Computed values

At the the study of adsorption in HSE06+D4 (starting from r2SCAN's structures) level, a (001)-oriented Mg$_4$Ta$_3$Mo$_6$Ga$_2$C$_6$ surface (C2/m) shows an adsorption energy ΔE_C calculated with HSE06+D4 of 3.89 eV, an adsorption energy ΔE_O calculated with HSE06+D4 of -0.87 eV and an E$_{ads}$(C) − E$_{ads}$(O) (HSE06+D4) of 4.76 eV.